Calculated properties

According to r2SCAN, Rb4HfSe4 [I-42m] (+0.75% biaxial strain in the (001) plane) has a cell volume per atom of 50.2 Å^3/atom.
According to EAM (force field), Ni₇W [P6̄m2] has a Voigt–Reuss–Hill shear modulus of 29.26 GPa, a VRH Young's modulus of 83.17 GPa, an elastic constant C11 of 243.7 GPa, an elastic constant C12 of 229.7 GPa, an elastic constant C13 of 86.95 GPa and an elastic constant C33 of 298.1 GPa.
At the rev-vdW-DF2 level, BiInTlH [P3m1] (remark: without LO-TO splitting) shows a highest Γ-point phonon frequency of 1299 1/cm.
At the SCAN+rVV10 level, SnAuPt₇ [Imm2] shows a cell volume per atom of 15.4 Å^3/atom.
According to PBEsol, FeNaO₃ [R3̄] has a ΔHf of -1.40 eV per atom.
At the rMS-RPBEl level, Sn₂Zn₂SrBa [P3̄m1] (under biaxial strain of -0.8% in the (0001) plane) shows a DOS within ~0.2 eV of EF of 0.274 states/eV per atom.
According to r2SCAN, Hg₂PbSTe₂ [P3m1] has a Voigt–Reuss–Hill shear modulus of 11.20 GPa, a VRH Young's modulus of 29.72 GPa, an elastic constant C11 of 62.70 GPa, an elastic constant C12 of 40.85 GPa, an elastic constant C13 of 10.85 GPa and an elastic constant C33 of 34.04 GPa.
According to AM05, Zn₂CsI₅ [C2] has an electron effective mass m* of 0.37 m0.